Relaxed structures from a DFT study of Pt on Si's site at the 90° Shockley partial in Si (Fd-3m)

They can include metastable forms and reference structures, such as a clean host or a free molecule. Learned potentials proposed many of the starting structures, and made any amorphous part.

The defect in the dipole's cell (PtSi575), relaxed in r2SCAN:
576
Lattice="18.8433 -18.9121 -0.0004 21.0148 18.9121 -0.0003 0 0 15.3992" pbc="T T T"
Si 16.448 -12.996 0.044
Si 23.081 -12.992 0.043
Si 18.665 -12.206 0.036
Si 25.254 -12.157 0.036
Si 11.928 -9.855 0.03
Si 7.477 -6.657 0.049
Si 9.707 -5.789 0.045
Si 30.713 5.785 0.045
Si 32.943 6.655 0.048
Si 26.256 9.057 0
Si 28.496 9.855 0.031
Si 15.15 12.212 0.005
Si 21.754 12.212 0.034
Si 17.336 13.008 0.033
Si 23.969 12.999 0.045
Si 21.005 -16.152 0.098
Si 16.542 -15.356 0.083
Si 9.698 -3.372 0.066
Si 31.767 -2.861 0.122
Si 5.068 -2.748 0.105
Si 35.342 2.75 0.095
Si 8.649 2.9 0.126
Si 30.71 3.363 0.071
Si 4.338 3.568 0.099
Si 17.235 15.358 0.088
Si 23.871 15.359 0.087
Si 19.412 16.164 0.088
Si 37.901 -0.397 0.16
Si 2.48 0.403 0.187
Si 35.616 0.388 0.208
Si 4.739 -0.392 0.257
Si 9.094 0.621 0.53
Si 31.291 -0.598 0.587
Si 11.364 0.631 1.422
Si 29.035 -0.618 1.493
Si 15.748 -0.393 1.69
Si 24.654 0.409 1.729
Si 26.365 -5.929 1.85
Si 26.423 -3.593 1.817
Si 13.15 -3.473 1.822
Si 19.897 -3.541 1.831
Si 28.635 -2.906 1.802
Si 15.451 -2.74 1.818
Si 22.131 -2.736 1.825
Si 22.401 -0.385 1.772
Si 18.012 0.398 1.755
Si 18.286 2.749 1.815
Si 24.965 2.754 1.833
Si 11.778 2.914 1.782
Si 27.261 3.494 1.847
Si 13.992 3.601 1.8
Si 20.523 3.551 1.829
Si 14.053 5.941 1.839
Si 15.292 -9.84 1.927
Si 21.943 -9.846 1.917
Si 28.52 -9.797 1.866
Si 17.524 -9.056 1.916
Si 24.139 -9.04 1.908
Si 30.738 -6.789 1.864
Si 17.558 -6.692 1.875
Si 24.16 -6.697 1.87
Si 13.086 -5.855 1.877
Si 19.79 -5.901 1.868
Si 20.631 5.91 1.866
Si 27.332 5.871 1.89
Si 16.256 6.717 1.856
Si 22.864 6.7 1.877
Si 9.686 6.799 1.86
Si 16.275 9.065 1.89
Si 22.898 9.064 1.915
Si 11.904 9.808 1.866
Si 25.13 9.848 1.929
Si 18.476 9.857 1.91
Si 17.686 -16.145 2.015
Si 19.886 -15.352 2.013
Si 13.088 -13.019 1.978
Si 19.782 -12.996 1.967
Si 15.315 -12.211 1.964
Si 21.98 -12.201 1.961
Si 10.814 -9.028 1.957
Si 10.828 -6.622 1.958
Si 32.914 -5.973 1.956
Si 6.32 -5.888 1.98
Si 32.854 -3.643 2.022
Si 6.248 -3.515 2.017
Si 34.984 -2.758 2.026
Si 8.468 -2.649 2.027
Si 31.953 2.659 2.031
Si 5.438 2.769 2.034
Si 34.175 3.521 2.013
Si 7.567 3.661 2.039
Si 7.507 5.993 1.967
Si 29.594 6.625 1.96
Si 29.61 9.031 1.957
Si 18.438 12.21 1.951
Si 25.108 12.219 1.964
Si 20.636 13.005 1.962
Si 20.531 15.361 2.006
Si 22.729 16.153 2.016
Si 1.395 -0.401 2.094
Si 38.991 0.405 2.081
Si 34.61 -0.412 2.192
Si 5.809 0.422 2.204
Si 8.089 -0.31 2.388
Si 32.337 0.329 2.409
Si 12.378 -0.302 3.419
Si 28.035 0.316 3.472
Si 25.744 -0.395 3.62
Si 14.674 0.409 3.592
Si 29.647 -3.749 3.744
Si 25.42 -2.74 3.733
Si 12.027 -2.645 3.74
Si 19.079 -0.396 3.692
Si 21.332 0.411 3.702
Si 14.999 2.755 3.719
Si 17.22 3.547 3.743
Si 10.774 3.759 3.734
Si 18.637 -9.842 3.846
Si 25.224 -9.825 3.837
Si 27.421 -9.05 3.793
Si 14.168 -9.049 3.848
Si 20.852 -9.049 3.837
Si 14.198 -6.668 3.808
Si 20.883 -6.69 3.798
Si 27.423 -6.731 3.777
Si 29.642 -6.053 3.776
Si 16.452 -5.901 3.796
Si 23.097 -5.887 3.79
Si 16.551 -3.538 3.751
Si 23.199 -3.53 3.752
Si 18.811 -2.748 3.752
Si 28.393 2.66 3.756
Si 21.606 2.763 3.754
Si 23.866 3.552 3.762
Si 17.321 5.907 3.78
Si 23.968 5.914 3.801
Si 10.78 6.064 3.772
Si 12.999 6.741 3.771
Si 19.539 6.7 3.795
Si 26.222 6.683 3.817
Si 13.003 9.06 3.791
Si 19.57 9.058 3.831
Si 15.199 9.837 3.828
Si 21.786 9.851 3.844
Si 21.005 -16.152 3.945
Si 16.554 -15.349 3.935
Si 16.455 -12.99 3.894
Si 23.081 -12.992 3.892
Si 18.67 -12.202 3.887
Si 25.254 -12.159 3.885
Si 11.929 -9.85 3.881
Si 7.476 -6.657 3.901
Si 9.707 -5.788 3.896
Si 9.697 -3.371 3.916
Si 35.358 2.758 3.948
Si 30.725 3.383 3.92
Si 4.338 3.567 3.947
Si 30.716 5.797 3.897
Si 32.948 6.663 3.899
Si 26.254 9.062 3.852
Si 28.495 9.855 3.883
Si 15.171 12.169 3.87
Si 21.754 12.211 3.881
Si 17.344 13.001 3.884
Si 23.969 12.999 3.893
Si 17.247 15.353 3.935
Si 23.872 15.359 3.934
Si 19.422 16.161 3.941
Si 31.774 -2.883 3.96
Si 5.069 -2.748 3.952
Si 37.95 -0.394 4.026
Si 2.479 0.402 4.024
Si 8.647 2.897 3.976
Si 4.737 -0.392 4.099
Si 35.696 0.402 4.081
Si 31.328 -0.609 4.38
Si 9.091 0.619 4.381
Si 29.069 -0.615 5.313
Si 11.362 0.63 5.273
Si 15.748 -0.393 5.545
Si 28.648 -2.899 5.644
Si 22.418 -0.384 5.617
Si 18.011 0.4 5.613
Si 24.679 0.407 5.568
Si 11.777 2.913 5.634
Si 28.52 -9.798 5.715
Si 30.739 -6.787 5.709
Si 17.56 -6.691 5.726
Si 24.164 -6.693 5.718
Si 13.085 -5.854 5.729
Si 19.792 -5.899 5.719
Si 26.369 -5.923 5.697
Si 26.433 -3.585 5.662
Si 13.15 -3.473 5.674
Si 19.9 -3.539 5.68
Si 15.45 -2.739 5.67
Si 22.135 -2.733 5.673
Si 18.285 2.751 5.667
Si 24.973 2.753 5.679
Si 27.272 3.488 5.686
Si 13.991 3.6 5.653
Si 20.522 3.552 5.684
Si 14.053 5.94 5.694
Si 20.63 5.911 5.718
Si 27.337 5.867 5.735
Si 16.258 6.711 5.714
Si 22.863 6.702 5.731
Si 9.685 6.799 5.709
Si 11.903 9.81 5.714
Si 13.093 -13.018 5.828
Si 19.786 -12.993 5.818
Si 15.319 -12.209 5.814
Si 21.984 -12.197 5.811
Si 15.295 -9.839 5.777
Si 21.946 -9.843 5.767
Si 17.526 -9.054 5.766
Si 10.814 -9.028 5.808
Si 24.142 -9.036 5.757
Si 10.828 -6.622 5.809
Si 32.92 -5.985 5.8
Si 6.318 -5.885 5.829
Si 7.506 5.992 5.817
Si 29.597 6.623 5.814
Si 29.611 9.03 5.811
Si 16.279 9.056 5.753
Si 22.897 9.065 5.767
Si 18.479 9.852 5.761
Si 25.129 9.85 5.781
Si 18.446 12.204 5.8
Si 25.105 12.221 5.815
Si 20.643 13.001 5.812
Si 17.698 -16.141 5.866
Si 19.893 -15.348 5.864
Si 32.866 -3.658 5.858
Si 6.245 -3.512 5.867
Si 34.994 -2.764 5.868
Si 8.466 -2.648 5.877
Si 1.424 -0.399 5.947
Si 39.04 0.413 5.934
Si 31.963 2.657 5.874
Si 5.435 2.769 5.884
Si 34.183 3.523 5.862
Si 7.565 3.66 5.888
Si 20.542 15.356 5.855
Si 22.737 16.152 5.866
Si 34.638 -0.416 6.026
Si 5.8 0.421 6.053
Si 8.083 -0.31 6.238
Si 32.364 0.321 6.208
Si 12.375 -0.303 7.269
Si 28.063 0.322 7.309
Si 14.669 0.408 7.443
Si 19.096 -0.396 7.545
Si 25.77 -0.393 7.463
Si 27.422 -9.047 7.642
Si 20.886 -6.688 7.648
Si 27.426 -6.728 7.624
Si 29.644 -6.05 7.622
Si 16.453 -5.901 7.646
Si 23.101 -5.883 7.639
Si 29.657 -3.747 7.587
Si 16.554 -3.537 7.601
Si 23.204 -3.527 7.599
Si 18.817 -2.747 7.602
Si 25.425 -2.734 7.577
Si 12.026 -2.645 7.59
Si 21.358 0.408 7.556
Si 28.402 2.663 7.599
Si 14.998 2.753 7.57
Si 21.613 2.76 7.605
Si 17.219 3.545 7.596
Si 23.876 3.546 7.613
Si 10.773 3.762 7.584
Si 17.323 5.903 7.635
Si 10.779 6.068 7.623
Si 12.997 6.749 7.623
Si 19.538 6.701 7.647
Si 13 9.071 7.644
Si 16.458 -12.989 7.744
Si 23.082 -12.991 7.743
Si 18.672 -12.201 7.738
Si 25.255 -12.157 7.736
Si 11.93 -9.853 7.732
Si 18.639 -9.841 7.696
Si 25.225 -9.823 7.687
Si 14.168 -9.051 7.698
Si 20.854 -9.046 7.688
Si 7.475 -6.654 7.749
Si 14.199 -6.668 7.658
Si 9.706 -5.787 7.746
Si 30.722 5.782 7.75
Si 23.972 5.91 7.651
Si 26.226 6.676 7.666
Si 32.949 6.657 7.748
Si 19.571 9.059 7.684
Si 26.255 9.058 7.702
Si 15.196 9.848 7.684
Si 21.786 9.852 7.696
Si 28.494 9.859 7.731
Si 15.169 12.185 7.729
Si 21.754 12.212 7.735
Si 17.35 12.995 7.729
Si 23.969 13 7.746
Si 21.005 -16.152 7.799
Si 16.559 -15.348 7.785
Si 9.696 -3.37 7.766
Si 31.789 -2.898 7.788
Si 5.068 -2.747 7.806
Si 35.367 2.753 7.793
Si 8.647 2.9 7.826
Si 30.738 3.358 7.776
Si 4.338 3.568 7.8
Si 17.26 15.342 7.774
Si 23.871 15.36 7.788
Si 19.431 16.159 7.785
Si 37.981 -0.394 7.859
Si 2.479 0.403 7.889
Si 35.742 0.405 7.9
Si 4.737 -0.391 7.958
Si 31.379 -0.618 8.175
Si 9.088 0.621 8.23
Si 29.128 -0.606 9.142
Si 11.359 0.63 9.123
Si 15.748 -0.394 9.392
Si 24.731 0.397 9.435
Si 26.375 -5.914 9.543
Si 26.44 -3.576 9.504
Si 13.15 -3.473 9.523
Si 19.905 -3.539 9.53
Si 28.652 -2.878 9.479
Si 15.451 -2.74 9.519
Si 22.145 -2.734 9.524
Si 22.45 -0.387 9.476
Si 18.011 0.398 9.458
Si 18.287 2.748 9.517
Si 24.985 2.748 9.532
Si 11.776 2.913 9.483
Si 27.283 3.478 9.539
Si 13.99 3.6 9.502
Si 20.524 3.551 9.531
Si 14.052 5.94 9.542
Si 15.29 -9.848 9.627
Si 21.948 -9.842 9.618
Si 28.522 -9.788 9.566
Si 17.523 -9.059 9.616
Si 24.145 -9.033 9.607
Si 30.738 -6.763 9.565
Si 17.559 -6.694 9.575
Si 24.169 -6.689 9.568
Si 13.085 -5.855 9.578
Si 19.793 -5.9 9.568
Si 20.631 5.911 9.568
Si 27.341 5.86 9.586
Si 16.257 6.712 9.564
Si 22.865 6.701 9.579
Si 9.687 6.806 9.56
Si 16.278 9.059 9.604
Si 22.898 9.064 9.617
Si 11.903 9.828 9.568
Si 25.13 9.848 9.63
Si 18.478 9.856 9.614
Si 17.691 -16.145 9.72
Si 19.889 -15.35 9.716
Si 13.083 -13.042 9.675
Si 19.785 -12.994 9.669
Si 15.311 -12.223 9.663
Si 21.983 -12.197 9.662
Si 10.815 -9.027 9.657
Si 10.828 -6.622 9.658
Si 32.915 -5.954 9.661
Si 6.319 -5.886 9.681
Si 32.857 -3.611 9.727
Si 6.245 -3.513 9.719
Si 35.013 -2.775 9.702
Si 8.466 -2.648 9.728
Si 31.962 2.572 9.731
Si 5.439 2.771 9.735
Si 34.172 3.487 9.708
Si 7.567 3.664 9.739
Si 7.509 5.997 9.667
Si 29.597 6.63 9.654
Si 29.61 9.034 9.655
Si 18.442 12.208 9.655
Si 25.107 12.219 9.666
Si 20.639 13.004 9.665
Si 20.536 15.36 9.71
Si 22.732 16.154 9.721
Si 1.406 -0.399 9.809
Si 34.712 -0.427 9.83
Si 39.009 0.406 9.803
Si 5.805 0.423 9.907
Si 32.451 0.192 10.037
Si 8.086 -0.309 10.09
Si 12.376 -0.302 11.117
Si 28.201 0.295 11.209
Si 25.844 -0.412 11.332
Si 14.67 0.408 11.291
Si 29.67 -3.651 11.447
Si 16.554 -3.538 11.45
Si 18.816 -2.749 11.45
Si 25.444 -2.745 11.435
Si 12.026 -2.645 11.439
Si 19.091 -0.398 11.387
Si 21.35 0.408 11.393
Si 14.998 2.753 11.418
Si 17.22 3.545 11.444
Si 10.774 3.762 11.434
Si 18.636 -9.845 11.546
Si 25.236 -9.808 11.536
Si 14.169 -9.051 11.547
Si 20.851 -9.049 11.537
Si 27.435 -9.021 11.491
Si 14.199 -6.669 11.507
Si 20.886 -6.689 11.497
Si 27.445 -6.692 11.475
Si 29.665 -5.981 11.475
Si 16.453 -5.902 11.495
Si 23.103 -5.885 11.489
Si 23.213 -3.527 11.451
Si 28.418 2.659 11.456
Si 21.614 2.76 11.452
Si 23.876 3.546 11.458
Si 17.323 5.903 11.484
Si 23.973 5.91 11.499
Si 10.78 6.068 11.472
Si 12.998 6.747 11.471
Si 19.539 6.701 11.496
Si 26.227 6.676 11.513
Si 13 9.069 11.49
Si 19.571 9.06 11.534
Si 15.193 9.852 11.532
Si 21.786 9.852 11.546
Si 21.008 -16.149 11.649
Si 16.546 -15.358 11.637
Si 16.449 -12.998 11.595
Si 23.087 -12.985 11.593
Si 18.665 -12.206 11.588
Si 25.261 -12.146 11.585
Si 11.932 -9.853 11.579
Si 7.476 -6.657 11.6
Si 9.706 -5.788 11.595
Si 9.697 -3.371 11.616
Si 31.783 -2.689 11.607
Si 35.348 2.739 11.649
Si 30.732 3.381 11.594
Si 4.342 3.573 11.649
Si 30.722 5.796 11.584
Si 32.949 6.658 11.593
Si 26.256 9.057 11.55
Si 28.495 9.856 11.581
Si 15.161 12.191 11.577
Si 21.754 12.212 11.585
Si 17.342 13.002 11.586
Si 23.969 13 11.596
Si 17.244 15.351 11.634
Si 23.871 15.36 11.638
Si 19.419 16.161 11.643
Si 5.067 -2.747 11.656
Si 37.933 -0.396 11.739
Si 2.479 0.404 11.74
Si 8.648 2.9 11.676
Si 4.737 -0.391 11.808
Si 35.665 0.381 11.795
Pt 31.165 -0.439 11.95
Si 9.091 0.621 12.08
Si 11.362 0.631 12.972
Si 29.089 -0.604 13.198
Si 15.748 -0.394 13.24
Si 22.434 -0.388 13.307
Si 18.011 0.397 13.304
Si 24.708 0.398 13.254
Si 11.777 2.913 13.332
Si 28.521 -9.787 13.413
Si 30.73 -6.766 13.404
Si 17.557 -6.696 13.424
Si 24.162 -6.697 13.419
Si 13.085 -5.855 13.427
Si 19.791 -5.902 13.417
Si 26.367 -5.927 13.401
Si 26.43 -3.595 13.375
Si 13.15 -3.474 13.372
Si 19.903 -3.541 13.378
Si 28.632 -2.886 13.379
Si 15.451 -2.74 13.368
Si 22.141 -2.736 13.37
Si 18.287 2.748 13.365
Si 24.98 2.747 13.376
Si 27.279 3.481 13.384
Si 13.991 3.601 13.351
Si 20.524 3.551 13.379
Si 14.053 5.94 13.39
Si 20.632 5.91 13.416
Si 27.339 5.861 13.433
Si 16.257 6.713 13.412
Si 22.865 6.701 13.427
Si 9.686 6.807 13.408
Si 11.902 9.825 13.409
Si 13.071 -13.045 13.526
Si 19.783 -12.996 13.518
Si 15.303 -12.228 13.513
Si 21.981 -12.2 13.511
Si 15.286 -9.851 13.477
Si 21.945 -9.846 13.466
Si 17.519 -9.062 13.466
Si 10.815 -9.03 13.505
Si 24.14 -9.039 13.457
Si 10.828 -6.623 13.507
Si 6.319 -5.886 13.53
Si 32.889 -5.914 13.479
Si 32.82 -3.553 13.536
Si 7.509 5.997 13.516
Si 29.599 6.621 13.504
Si 29.611 9.028 13.506
Si 16.277 9.06 13.45
Si 22.899 9.064 13.466
Si 25.13 9.848 13.479
Si 18.477 9.857 13.463
Si 18.44 12.21 13.505
Si 25.107 12.219 13.514
Si 20.638 13.004 13.515
Si 17.689 -16.146 13.568
Si 19.887 -15.351 13.565
Si 6.246 -3.513 13.567
Si 34.984 -2.76 13.567
Si 8.467 -2.648 13.577
Si 31.904 2.621 13.557
Si 5.439 2.771 13.584
Si 34.15 3.483 13.558
Si 7.568 3.664 13.588
Si 20.533 15.359 13.56
Si 22.73 16.153 13.57
Si 1.406 -0.4 13.657
Si 34.508 -0.439 13.705
Si 39.009 0.407 13.651
Si 5.806 0.423 13.756
Si 8.087 -0.309 13.939
Si 32.146 0.238 13.919
Si 12.377 -0.303 14.967
Si 27.985 0.328 15.069
Si 14.672 0.408 15.139
Si 19.09 -0.397 15.234
Si 25.717 -0.4 15.191
Si 21.35 0.408 15.238
Si 27.422 -9.048 15.343
Si 20.881 -6.693 15.347
Si 27.424 -6.729 15.329
Si 29.644 -6.053 15.331
Si 16.452 -5.903 15.344
Si 23.095 -5.889 15.339
Si 29.65 -3.751 15.304
Si 16.554 -3.538 15.299
Si 23.195 -3.533 15.304
Si 18.816 -2.749 15.298
Si 25.414 -2.746 15.287
Si 12.027 -2.645 15.288
Si 28.375 2.664 15.32
Si 14.999 2.753 15.267
Si 21.612 2.76 15.3
Si 17.221 3.544 15.292
Si 23.873 3.547 15.305
Si 10.775 3.763 15.283
Si 17.323 5.902 15.331
Si 23.972 5.91 15.347
Si 10.78 6.069 15.32
Si 12.998 6.75 15.318
Si 19.539 6.701 15.344
Si 12.999 9.072 15.336
Si 18.634 -9.846 15.395
Si 25.225 -9.824 15.387
Si 14.166 -9.052 15.397
Si 20.849 -9.051 15.386
Si 14.198 -6.67 15.356
Si 26.226 6.676 15.362
Si 19.571 9.059 15.382
Si 15.188 9.867 15.368
Si 21.786 9.852 15.394
